Calculated properties

| Formula | Case | Functional | Result |
|---|---|---|---|
| Si0.5Ge0.5(100), with OH on each dimer's Si and H on its Ge, on alternate sides of the row | recoil ejection of GeH from the surface, kick along the outward normal to the group GeH as a whole, which has 1 Ge-Ge and 2 Ge-Si bonds to the surface and whose Ge lies 2.12 Å below the highest atom, 1.22 nm² cell at 0 K, one trajectory after a recoil of 8.166 eV | r2SCAN molecular dynamics | mag. moment on the GeH (atomic spheres, 11.8 fs) 0.00 μ_B; mag. moment on the GeH (atomic spheres, 23.8 fs) 0.00 μ_B; mag. moment on the GeH (atomic spheres, 38.8 fs) 0.00 μ_B; mag. moment on the GeH (atomic spheres, 57.32 fs) 0.00 μ_B; mag. moment on the GeH (atomic spheres, 82.86 fs) 0.58 μ_B; mag. moment on the GeH (atomic spheres, 112.17 fs) 0.68 μ_B |
| H-Ge(110) with one Ge-H bond on each topmost Ge atom | recoil ejection of GeH from the surface, one run with GeH recoiling as a unit at an initial 8.827 eV along the outward normal, bound to the surface by 3 Ge–Ge bonds, its Ge starting 1.26 Å below the uppermost atom, 1.36 nm² supercell at 0 K | r2SCAN molecular dynamics | mag. moment on the GeH (atomic spheres, 10.6 fs) 0.00 μ_B; mag. moment on the GeH (atomic spheres, 22.31 fs) 0.00 μ_B; mag. moment on the GeH (atomic spheres, 35.15 fs) 0.22 μ_B; mag. moment on the GeH (atomic spheres, 50.46 fs) 0.30 μ_B; mag. moment on the GeH (atomic spheres, 70.26 fs) 0.16 μ_B; mag. moment on the GeH (atomic spheres, 92.3 fs) 0.14 μ_B |